{"formula": "InGaZnO4 (amorphous, low density, 5.24 g/cm³)", "case": "O atom (neighbours Zn at 1.84 Å (which has 4 O), In at 2.09 Å (5 O), In at 2.14 Å (5 O); 2.79 Å from the defect) at an O vacancy (charge +2; the missing O was bonded to 1 Ga and 3 Zn; nearest metals Zn at 1.8 Å, Ga at 2.0 Å, Zn at 2.8 Å, Zn at 2.8 Å and In at 3.5 Å), spectrum broadened by 1 eV, photon energies calibrated using the experimental ZnO peak", "xc": "r2SCAN with half a core hole", "remark": "such values missed their lab check; a learned potential made the glass; includes a lasting rearrangement of the glass", "location of the 5th of 5 maxima in the O K-edge absorption cross-section [eV]": 547.0}